Computed values

| formula | case | theory | remark | result |
|---|---|---|---|---|
| surface reaction BHOC(CH3)(CHC(CH3)(O))_ads → acac_ads + BH_ads on Rh(100) | acac: acetylacetonate | rev-vdW-DF2 | not checked against measurements; a bond is so stretched that an adsorbate may be little more than its pieces | reaction energy with each species adsorbed separately -0.28 eV |
| otherwise clean AlAs(001)-c(4×4)β | reaction C(CH3)3* → H* + CH2C(CH3)2(g) (β-hydride elimination; the group's β H atom goes to a surface As atom that is two bonds from its site) at the two atoms of one dimer (As-C(CH3)3 and bare As), the dimer is the middle one of its block, 1.28 nm² cell | r²SCAN+rVV10 | not checked against measurements | reaction energy including product desorption 1.32 eV; ΔE_rxn (adsorbed products, before desorption) 0.98 eV; desorption energy of the gaseous product 0.35 eV |